Simulation summary

[ωB97M-V/SMD//B3LYP-D4] the first transition state in the aqueous cleavage of the Ge-O bond of Ge(OH)F2-OSiH3 (a cluster model of SiGe's oxide) by HF2⁻, 3 further explicit waters, etchant at 1 mol/L, associative path; at this point: Ge-F forms and H transfer: Ge-O Wiberg bond order (bond to the leaving group) = 0.79, intrinsic atomic orbital charge on the central Ge = 1.90 e, intrinsic atomic orbital charge on the leaving O = -0.97 e
[ωB97M-V/SMD//B3LYP-D4] fourth intermediate in the aqueous cleavage of the Ge-O bond of Ge(OH)3-OSiH3 (a cluster model of SiGe's oxide) by oxalic acid, 3 further explicit waters, etchant at 1 mol/L, associative path; at this point: adduct: Ge-O Wiberg bond order (bond to the leaving group) = 0.66, intrinsic atomic orbital charge on the central Ge = 1.71 e, intrinsic atomic orbital charge on the leaving O = -0.99 e
[ωB97M-V/SMD//B3LYP-D4] TS2 for aqueous Ge–O hydrolysis of Ge(OH)₃-OGe(OH)₃ (GeO₂ cluster model) by H2O, 2 further explicit waters, in pure water, associative path; at this point: 2 H transfers: Ge-O Wiberg bond order (bond to the leaving group) = 0.66, intrinsic atomic orbital charge on the central Ge = 1.72 e, intrinsic atomic orbital charge on the leaving O = -0.95 e